formula & symmetry & theory & result & lab value \\
\hline
Fe3Sb2S4 & P21/c & GGA-PBE & calculated density 6.18 g cm⁻³; signed distance to the hull of all other phases (positive above) 99 meV/atom; cohesive energy 3.92 eV/atom; N(EF) 0.27 per eV per atom & - \\
HgF & I4/mmm, #139 & r2SCAN+D4 & calculated density 10.04 g cm⁻³; signed distance to the hull of all other phases (positive above) -103 meV/atom & density 8.73 g/cm³ (288 K) \\
Sr₂FeTcO₆ & C2/m, #12 & r2SCAN meta-GGA & calculated density 5.83 g cm⁻³; signed distance to the hull of all other phases (positive above) -24 meV/atom; cohesive energy 5.55 eV/atom; N(EF) 0.29 per eV per atom & - \\
NiRhF₇ & P1̄, #2 & r2SCAN+U & calculated density 3.72 g cm⁻³; signed distance to the hull of all other phases (positive above) 24 meV/atom & - \\